At the r2SCAN with HSE06 band edges level, a Li atom occupying a Sr lattice site in Al3Ge2O14SbSr3 (space group P321) (remark: further charges may be stable) shows an E_ZPL (electron capture, initial charge 0) of 3.76 eV, a reorganisation energy λ for electron capture by a centre of charge 0 of 1.24 eV, an average vibrational quantum for electron capture by a centre of charge 0 of 60 meV, a lower-bound Huang-Rhys factor for capture of an electron by the defect with charge 0 of 20.6, a configuration-coordinate crossing-point barrier for electron capture by the 0 charge state of 1.28 eV and an E_em (radiative e⁻ capture, initial charge 0) of 2.52 eV.
According to r²SCAN, C4GaTi8(310) (space group I4/m) (Ti-terminated, with Ti beneath) has a work function of 3.74 eV.
According to r2SCAN with HSE06 band edges, interstitial Y in O6Sc3Y (space group Ia-3) has a (−/0) thermodynamic transition level above the valence band edge of 5.16 eV and a (−/0) thermodynamic transition level below the conduction band edge of 0.25 eV.
At the r2SCAN+U level, the (110) surface of Ca6MoO8 (space group I4/mmm) (ending in Ca2MoO4 over O, from the bulk band edges) shows a valence band maximum below the vacuum level of 3.33 eV.
According to r2SCAN with HSE06 band edges, interstitial Bi in BiVO4 (space group Pbcn) has a 300 K emission peak width (FWHM) for capture of a CBM electron by the +5 charge state of 0.59 eV.
At the r2SCAN+U level, the (001) surface of Ni2Si(P2O7)2 (space group C2/c) (ending in O over O and P) shows an outward relaxation of surface O atoms relative to the slab center of -0.07 Å.
According to r²SCAN, the random-alloy phase of W2.5Ta2.5Si3 (space group I4/mcm) has an E_form of -0.40 eV atom⁻¹.
According to HSE06, AsSbSe3(113) (space group P21/m) (Se-terminated, with SbAsSe, Se and Se beneath, from the bulk band edges) has a valence band maximum below the vacuum level of 5.34 eV.